RhLiSiO4 in P4_122, species: O2
functional: DFT (r2SCAN)
energy to give off O2: 2.98 eV per molecule
mass that the first step gives off as O2: 11.9 %

NbRhBa2O6 in P-6m2
functional: DFT (r2SCAN)
remark: the crystal is unstable
energy to give off O2: 3.76 eV per molecule

double perovskite OsBa2LiO6
functional: DFT (r2SCAN)
energy to give off O2: 4.91 eV per molecule
mass that the first step gives off as O2: 9.9 %

AgNaO2 in C2/m
functional: DFT (r2SCAN)
remark: the crystal is unstable
energy to give off O2: 0.82 eV per molecule

BiLaBa2O6 in P2_1/c
functional: DFT (r2SCAN)
energy to give off O2: 3.54 eV per molecule
mass that the first step gives off as O2: 2.2 %

Na3BaIO6 in C2
functional: DFT (r2SCAN)
remark: the crystal is unstable
energy to give off O2: 1.35 eV per molecule

OsRa2NaO6 in Fm-3m
functional: DFT (r2SCAN)
energy to give off O2: 5.40 eV per molecule
mass that the first step gives off as O2: 7.4 %

Li5IO6 in C2/m, species: O2, start: crystal
functional: DFT (PBE)
energy to give off O2: 2.43 eV per molecule
mass that the first step gives off as O2: 24.8 %